Simulation summary

Crystal; Symmetry; Method; Density of states N(E) averaged over approximately E_F ± 0.2 eV [states/eV per atom]; Average electron speed at the Fermi level [10⁵ m/s]
Ir2MoMg; P4/mmm; HSE; 0.409; 7.809